Within PBEsol ΔSCF on r2SCAN+rVV10 geometries, an F atom (in CF; bonded to C) of reacted CF2 (split into CF (on Al and O) and F (on Al)) on amorphous Al2O3 surface at a coverage of 7.2 F atoms per nm² (adsorption density 0.90 nm⁻²) (remark: not checked against measurements; one small patch, and a learned potential made the glass; the surface is metastable, as it has a lower form; other products may be lower) is found to have a core-level F 1s binding-energy shift (relative to F bonded to C in gaseous CF2) of -1.71 eV. Within HSE06 ΔSCF on r2SCAN+rVV10 geometries, an F atom (bonded to C; one of 5 alike) of intact adsorbed hexafluoroacetylacetone (enol) on a-HfO2 (6.7 OH/nm²) (adsorption density 0.84 nm⁻²) (remark: not checked against measurements; one small patch, and a learned potential made the glass; at best metastable, as a reacted form is lower; a bond of the surface opens) is found to have a core-level F 1s binding-energy shift (relative to F bonded to C in gaseous Hhfac, a mean over 5 such atoms) of -1.51 eV. An F atom (in C5HF6O2; bonded to C; one of 6 alike) of reacted hexafluoroacetylacetone (enol) (split into C5HF6O2 (on Ta) and H (on Ta)) on bare θ-TaN(0001), ending in Ta (coverage 1.12 per nm²) was studied in r2SCAN ΔSCF on r2SCAN+rVV10 geometries (remark: not checked against measurements; the surface is metastable, as it has a lower form; other products may be lower), where its core-level F 1s binding-energy shift (relative to F bonded to C in gaseous Hhfac, a mean over 6 such atoms, after adding the adsorbate-free surface's work function) equals -2.23 eV, its initial-state part of the F 1s shift (relative to F bonded to C in gaseous Hhfac, a mean over 6 such atoms, after adding the adsorbate-free surface's work function) equals -0.15 eV and its final-state (screening) part of the F 1s shift (relative to F bonded to C in gaseous Hhfac, a mean over 6 such atoms, after adding the adsorbate-free surface's work function) equals -2.08 eV. Within HSE06 ΔSCF on r2SCAN+rVV10 geometries, an F atom (bonded to La of the surface; accepting 3 H bonds from O) of reacted HF (split into F (on La) and H (on O)) on hydroxylated hexagonal La2O3(0001) (10.0 OH/nm²) (adsorption density 0.83 nm⁻²) (remark: not checked against measurements; one of several forms of this termination; the surface is metastable, as it has a lower form; other products may be lower; a little less sure, as it converged slowly) is found to have a core-level F 1s binding-energy shift (relative to F bonded to H in gaseous HF) of -7.20 eV. An F atom (bonded to Zn of the surface) of reacted NF3 (split into FN (on O) and 2 × F (on Zn)) on wurtzite (B4) ZnO with a bare (10-10) surface (adsorption density 0.75 nm⁻²) was studied in r2SCAN ΔSCF on r2SCAN+rVV10 geometries (remark: not checked against measurements; other products may be lower; less sure, as electrons probably drifted into a level that the hole pulls down), where its core-level F 1s binding-energy shift (relative to F bonded to N in gaseous NF3) equals -6.72 eV and its final-state (screening) part of the F 1s shift (relative to F bonded to N in gaseous NF3) equals -2.37 eV. Within PBEsol ΔSCF on r2SCAN geometries, an aluminum atom occupying a silicon lattice site adjacent to a fluorine atom occupying an oxygen lattice site in sinoite (Si2N2O) (charge 0, atom: F with 1 Si at 1.70 Å and 1 Al at 1.83 Å, part of the defect) (remark: such values missed their lab check, which had only other elements) is found to have a core-level F 1s binding-energy shift (relative to F on O's site at charge +1) of -0.76 eV. Within HSE06 ΔSCF on r2SCAN+rVV10 geometries, an F atom (in F2N; bonded to N; one of 2 alike) of reacted NF3 (split into F2N (on As) and F (on Ga and In)) on pristine In0.5Ga0.5As(110) (adsorption density 0.69 nm⁻²) (remark: not checked against measurements; the alloy is an ordered stand-in; other products may be lower; less sure, as electrons probably drifted into a level that the hole pulls down) is found to have a core-level F 1s binding-energy shift (relative to F bonded to N in gaseous NF3) of -4.40 eV. Within r2SCAN ΔSCF on r2SCAN+rVV10 geometries, an F atom (in F5Mo; bonded to Mo; F-Mo 1.85 Å) of reacted MoF6 (split into F5Mo (on O and Sn) and F (on Sn)) on bare (110)-oriented surface of rutile-structured SnO2 (adsorption density 0.78 nm⁻²) (remark: not checked against measurements; other products may be lower; less sure, as electrons probably drifted into a level that the hole pulls down) is found to have a core-level F 1s binding-energy shift (relative to F bonded to Mo in gaseous MoF6) of -1.94 eV and a final-state (screening) part of the F 1s shift (relative to F bonded to Mo in gaseous MoF6) of -1.64 eV. Within r2SCAN ΔSCF, an yttrium atom occupying a calcium lattice site adjacent to the fluorine self-interstitial in fluorite CaF2 (charge 0, atom: F with 3 Ca at 2.26 to 2.41 Å, 1 Y at 2.28 Å and 1 F at 2.41 Å, 2.3 Å from the defect) (remark: such values missed their lab check, which had only other elements) is found to have a core-level F 1s binding-energy shift (relative to the perfect crystal) of 0.36 eV, an initial-state part of the F 1s shift (relative to the perfect crystal) of 0.41 eV and a final-state (screening) part of the F 1s shift (relative to the perfect crystal) of -0.05 eV. Within HSE06 ΔSCF on r2SCAN geometries, a chlorine atom occupying an oxygen lattice site adjacent to a fluorine atom occupying an oxygen lattice site in monoclinic ZrO2 [P21/c] (charge 0, on the O site with 3 Zr at 2.05 to 2.16 Å, atom: F with 3 Zr at 2.16 to 2.32 Å, 5 O at 2.51 to 2.74 Å and 1 Cl at 2.59 Å, part of the defect) (remark: such values missed their lab check, which had only other elements) is found to have a core-level F 1s binding-energy shift (relative to F on O's site at charge +1) of -0.69 eV. Within RPBE ΔSCF on r2SCAN+rVV10 geometries, an F atom (bonded to Ta, and to Ti of the surface; one of 4 alike) of intact adsorbed TaF5 on pristine TiN(100) (adsorption density 0.86 nm⁻²) (remark: not checked against measurements) is found to have a core-level F 1s binding-energy shift (relative to F bonded to Ta in gaseous TaF5, a mean over 5 such atoms, after adding the adsorbate-free surface's work function) of -4.50 eV. An F atom (in C5HF6O2; bonded to C; 1.6 Å above the adsorbate-free surface's top heavy atom; one of 2 alike) of reacted hexafluoroacetylacetone (enol) (split into C5HF6O2 (on Y) and H (on O)) on bixbyite-phase Y2O3 (111) surface after fluorination (3.1 × 10¹⁴ bridging F atoms/cm²) (adsorption density 0.52 nm⁻²) was studied in PBEsol ΔSCF on r2SCAN+rVV10 geometries (remark: not checked against measurements; other products may be lower), where its core-level F 1s binding-energy shift (relative to F bonded to C in gaseous Hhfac, F-C 1.35 Å) equals -0.88 eV. An F atom (in F5W; bonded to W; F-W 1.89 Å) of the adsorbed product of the step WF6 → WF5* + F* on pristine InAs(110) (adsorption density 0.64 nm⁻²) was studied in r2SCAN ΔSCF on r2SCAN+rVV10 geometries (remark: not checked against measurements; the product may have lower forms; less sure, as electrons probably drifted into a level that the hole pulls down), where its core-level F 1s binding-energy shift (relative to F bonded to W in gaseous WF6) equals -4.31 eV and its final-state (screening) part of the F 1s shift (relative to F bonded to W in gaseous WF6) equals -2.62 eV. A vanadium atom occupying a silicon lattice site adjacent to fluorine at an interstitial site in 4H-SiC (4H polytype, charge +2, on the Si site with 4 C at 1.88 to 1.89 Å, atom: F with 1 C at 1.46 Å and 1 V at 1.88 Å, part of the defect) was studied in HSE06 ΔSCF on r2SCAN geometries (remark: such values missed their lab check, which had only other elements), where its core-level F 1s binding-energy shift (relative to F on C's site at charge +1) equals -0.04 eV. An F atom (in F3S, which has no bond to the surface; bonded to S; F-S 1.58 Å; one of 2 alike) of reacted SF6 (split into F3S (with no bond to the surface) and 3 × F (on Al)) on bare Al(111) surface (adsorption density 0.91 nm⁻²) was studied in r2SCAN ΔSCF on r2SCAN+rVV10 geometries (remark: not checked against measurements; other products may be lower; a charge-transfer final state, so the main line may lie higher), where its core-level F 1s binding-energy shift (relative to F bonded to S in gaseous SF6, after adding the adsorbate-free surface's work function) equals -4.33 eV and its final-state (screening) part of the F 1s shift (relative to F bonded to S in gaseous SF6, after adding the adsorbate-free surface's work function) equals -3.79 eV. An F atom (in a molecule with no bond to the surface; bonded to C; one of 3 alike) of intact adsorbed CF3COOH on α-cristobalite SiO2(101) surface with 2.4 OSi(CH3)3 and 2.4 OH groups per nm² (adsorption density 0.61 nm⁻²) was studied in PBEsol ΔSCF on r2SCAN+rVV10 geometries (remark: not checked against measurements; one of several forms of this termination; at best metastable, as a reacted form is lower), where its core-level F 1s binding-energy shift (relative to F bonded to C in gaseous CF3COOH) equals -1.16 eV.